First-principles data

According to r2SCAN shifted to the HSE06 gap, Tl3In(AsO4)2 (C2/m) has a direct-transition absorption onset at α = 1 × 10⁴ cm⁻¹ of 3.76 eV, a calculated absorption onset energy minus bandgap of 0.07 eV, a direct-transition absorption onset at α = 10 × 10⁴ cm⁻¹ of 4.04 eV, an absorption coefficient at 589 nm from direct transitions of 0.00 per μm and an ideal PCE at 0.5 μm absorber thickness (direct transitions only) of 0.4 %. At the r2SCAN+rVV10 level, Li3PaI7 (Cm) shows an electron DOS effective mass of 11 m_e, a CB effective density of states at 300 K of 9.1e+20 cm^-3, a gap to the next-higher conduction band in the same spin channel of 0.01 eV, a m_h* (DOS) of 19 m_e, an effective valence band density of states (300 K) of 2.1e+21 cm^-3 and a VB1–VB2 splitting in the spin channel of the VBM of 1.15 eV. According to r²SCAN, NbVAu (Cm) has a net spin moment of 0.00 μ_B/atom. According to r²SCAN, Y2MgNi2 (Immm) has an atomic volume of 19.9 Å³ per atom. According to r²SCAN, gallium orthoniobate (C2/m) has an effective hole mass parallel to b of 1.3 m_e, a hole effective mass m_h* at 5° from [100] of 14 m_e and a m_h at 5° to the (001) plane normal of 20 m_e. At the r²SCAN level, Ta2Pd6Pt (C2/m) shows a reflectivity (450 nm) of 54 %, a reflectivity (550 nm) of 54 %, a reflectivity (633 nm) of 56 % and a reflectivity (650 nm) of 56 %. According to r²SCAN, V6InSb (Pm-3) has a magnitude of the V spin magnetic moment with spin-orbit coupling of 1.50 μB. At the r²SCAN level, Ba8RhPt2Zn (P2/m) shows a Ba-5d N(E_F) per eV per Ba atom of 0.49, a Rh-4d N(E_F) per eV per Rh atom of 0.11, a Pt-5d N(E_F) per eV per Pt atom of 0.050 and a Zn-3d N(E_F) per eV per Zn atom of 0.002. At the r²SCAN level, LaAgO (P4/nmm) shows a K/G of 2.83, a longitudinal wave velocity of 3.69 km/s, a shear sound velocity of 1.81 km/s, a mean sound velocity v_m of 2.03 km/s, a Debye temperature θ_D of 218 K and a κ_min of 0.53 W m-1 K-1. At the HSE06 level, C22H18N4O6 (P-1) shows a calculated smallest direct gap of 3.13 eV and a calculated band gap with SOC of 2.87 eV. At the r²SCAN level, Sr2PdAu (P21/m) shows a C11 of 67.2 GPa, a C12 of 35.1 GPa, a C13 of 26.2 GPa, a C22 of 68.1 GPa, a C23 of 33.8 GPa and a C33 of 62.9 GPa. At the r²SCAN level, La2Mn3ZnGe4 (P-4m2) shows a net spin moment of 0.00 μ_B/atom. At the r2SCAN+U level, Li4CoSnO6 (C2) shows a formation energy of -1.89 eV per atom. At the r2SCAN+rVV10 shifted to the HSE06 gap level, SrSnS2 (Pmn21) shows a calculated absorption onset energy minus bandgap of 0.03 eV, a direct-transition absorption onset at α = 10 × 10⁴ cm⁻¹ of 1.87 eV, an absorption coefficient at 589 nm from direct transitions of 12 per μm and an ideal PCE at 0.5 μm absorber thickness (direct transitions only) of 31.9 %. According to r²SCAN, Nb3Se5 (P1) has a C24 of 12.3 GPa, a C25 of -1.1 GPa, a C26 of -1.9 GPa, a C34 of 16.5 GPa, a C35 of 3.5 GPa and a C36 of -2.7 GPa. At the r2SCAN+rVV10 level, arsenious sulfide (R-3m) shows an in-plane (ab) electron effective mass of 0.20 m_e and an electron effective mass along c of 3.2 m_e. According to r2SCAN+rVV10, KCaAcCl6 (P-31c) has an unsigned quadrupole coupling constant (QCC) of Cl of 5.58 MHz and a highest Cl NQR frequency of 2.81 MHz. According to r²SCAN, LaPtGe3 (P2/m) has a D(E_F) of 0.29 per eV per atom. At the r²SCAN level, Ni2H (P-3m1) shows an absorption cross section per unit volume of a small sphere in water from 400 to 700 nm of 21 μm²/μm³ and an absorption cross section per unit volume of a small sphere in water from 700 to 1350 nm of 4.7 μm²/μm³. According to r2SCAN+rVV10, LiSr2InBr6 (R3) has a ⟨V_Bader⟩(Li) of 4.1 Å³, a ⟨V_Bader⟩(Sr) of 19.8 Å³, a ⟨V_Bader⟩(In) of 31.3 Å³ and a ⟨V_Bader⟩(Br) of 43.1 Å³. At the r²SCAN level, NaRaBS3 (C2/m) shows a ⟨V_Bader⟩(Na) of 9.1 Å³, a ⟨V_Bader⟩(Ra) of 31.1 Å³, a ⟨V_Bader⟩(B) of 4.5 Å³ and a ⟨V_Bader⟩(S) of 33.0 Å³. At the r2SCAN+rVV10 level, SrCaIrGa (R3m) shows a mean Bader effective charge Q_B of Sr of 1.11 e, a mean Bader effective charge Q_B of Ca of 0.96 e, a mean Bader effective charge Q_B of Ir of -2.01 e and a mean Bader effective charge Q_B of Ga of -0.06 e. According to r2SCAN+U, MnCr2SnO6 (R3) has a valence-band hole effective mass within the ab plane of 11 m_e and a hole effective mass along the c axis of 2.8 m_e. According to r2SCAN+rVV10 shifted to the HSE06 gap, SrCa5Te6 (C2/m) has a refractive index in the long-wavelength limit of 2.41, a high-frequency dielectric constant of 5.82, a 589 nm refractive index of 2.59, a Δn (long-wavelength limit) of 0.000, a Δn at 589 nm of 0.000 and a direct-transition absorption onset at α = 1 × 10⁴ cm⁻¹ of 3.35 eV. At the r2SCAN+rVV10 level, C24H30N8O6S2 (P-1) shows a n(C 2p) per atom summed over filled states of 2.8, a centre of gravity of the occupied C 2p states with respect to the top of the valence band of -5.02 eV, a n(H 1s) per atom summed over filled states of 0.6, a centre of gravity of the occupied H 1s states with respect to the top of the valence band of -6.80 eV, a n(O 2p) per atom summed over filled states of 4.9 and a centre of gravity of the occupied O 2p states with respect to the top of the valence band of -3.95 eV. At the r2SCAN+U level, MnGaIrO6 (C2/c) shows a hole mass m_h at 24 degrees from [10−1] of 0.88 m_e, an effective hole mass parallel to b of 2.3 m_e and a hole mass m_h at 4 degrees from [101] of 3.0 m_e. According to r2SCAN+rVV10, Sb4Se3SI4 (Pm) has a zz component of the S electric-field-gradient tensor in its principal axis system of -7.61 ×10²¹ V/m², a sulfur electric field gradient (EFG) asymmetry parameter of 0.82, an unsigned quadrupole coupling constant (QCC) of S of 12.8 MHz and a highest S NQR frequency of 7.06 MHz. At the r2SCAN+rVV10 level, BaEuMgAs2 (Cmc21) shows a band center ε_4s − E_F of occupied As states of -10.69 eV, a n(As 4p) per atom summed over filled states of 4.5 and a band center ε_4p − E_F of occupied As states of -2.62 eV. According to r²SCAN, YMg2Pt4Al (R-3m) has a zz component of the Al electric-field-gradient tensor in its principal axis system of -1.65 ×10²¹ V/m², an aluminum electric field gradient (EFG) asymmetry parameter of 0.00, an unsigned quadrupole coupling constant (QCC) of Al of 5.84 MHz and a highest Al NQR frequency of 1.75 MHz. According to r²SCAN, NiRh5Ga6 (C2/m) has a D(E_F) of 0.29 per eV per atom. According to r²SCAN, Fr2TlZrOF5 (I4mm) has a zz component of the Fr electric-field-gradient tensor in its principal axis system of 8.80 ×10²¹ V/m², a francium electric field gradient (EFG) asymmetry parameter of 0.48, a zz component of the Tl electric-field-gradient tensor in its principal axis system of -23.6 ×10²¹ V/m², a thallium electric field gradient (EFG) asymmetry parameter of 0.00, a zz component of the Zr electric-field-gradient tensor in its principal axis system of -11.9 ×10²¹ V/m² and a zirconium electric field gradient (EFG) asymmetry parameter of 0.00. According to r2SCAN+U+rVV10 shifted to the HSE06 gap, Cs2MnI2Br4 (I4/mmm) has a refractive index for 589 nm light polarised normal to the c axis of 1.68 and a refractive index n_c at 589 nm of 2.77.